A Zn atom (bonded to 4 O; 2.96 Å from the defect) at an O vacancy holding one H (charge +1; as H on metal; the missing O was bonded to 3 Ga; nearest metals Ga at 1.6 Å, Ga at 2.1 Å, Ga at 2.7 Å, Ga at 2.8 Å and In at 3.3 Å) in a-InGaZnO4 (cooling rate 3 K/ps) was studied in r2SCAN (remark: such values missed their lab check; a learned potential made the glass; includes a lasting rearrangement of the glass), where its zinc-67 quadrupolar coupling C_Q equals 13.7 MHz and its EFG asymmetry parameter η equals 0.40.